## diamond cubic Si, B-Pt pair (B$_{\mathrm{Si}}$–Pt$_{\mathrm{Si}}$), M$_{tot}$ = 1 μ_B at q = 0, M$_{tot}$ = 0 μ_B at q = -1
HISS results
remark: such values missed their lab check
emission FWHM at 0 K for electron capture in charge state 0: 0.13 eV
emission linewidth at 0 K for hole capture by the -1 charge state: 0.12 eV